transition-state theory on r²SCAN+rVV10 (no better than guessing on published processes) predicts that the initial uptake of HfCl4 after the inhibitor methanesulfonic acid (100 Pa; a layer with a one-molecule gap in each cell wherever it stays) on clean W(110) vs. amorphous SiO2 with 4.1 OH/nm² (precursor at 10 Pa) (remark: this method missed its lab check on sticking probabilities; first steps on ideal surfaces, not a film's selectivity; one patch of a glass that a learned potential made; the limits are for a further step that takes 1 s or no time; the slab has a lower form; this approach missed its lab check on selectivity; uptake on SiO2 may be too low; uptake on W(110) is rough) has a lower limit of log10 of the uptake rate on W(110) over that on SiO2 (150 °C) of -1.6, a lower limit of log10 of the uptake rate on W(110) over that on SiO2 (250 °C) of -3.9, a upper limit of log10 of the uptake rate on W(110) over that on SiO2 (150 °C) of 0.6 and a upper limit of log10 of the uptake rate on W(110) over that on SiO2 (250 °C) of 1.3.